{"compound": "HfTi₂V₂N₅", "space_group": "R-3m, #166", "system": "-0.8% axial strain in the [0001] direction", "method": "r2SCAN meta-GGA", "density of states within about 0.2 eV of the Fermi energy [states/eV per atom]": 0.490, "strain-induced change in total energy [meV/atom]": 0.732, "uniaxial tensile stress (negative in compression) [GPa]": -3.063}
{"compound": "layered perovskite Sr₂RuO₄", "system": "(001) biaxial strain, ε∥ = +1.6%, ε⊥ = 0", "method": "DFT (PBE)", "density of states within about 0.2 eV of the Fermi energy [states/eV per atom]": 0.511, "spin polarization near the Fermi level [%]": 10.52, "largest local magnetic moment (spin contribution) [μ_B]": 0.642, "strain-induced change in total energy [meV/atom]": 6.573, "⟨σ∥⟩ (tension positive) [GPa]": 4.139}
{"compound": "Ce₃Ga", "space_group": "Pm-3m, #221", "method": "PBE+SOC", "computed band gap [eV]": 0.00}
{"compound": "LaY2TiO6", "space_group": "P3m1", "method": "r2SCAN meta-GGA", "mean atomic volume [Å³/atom]": 13.3}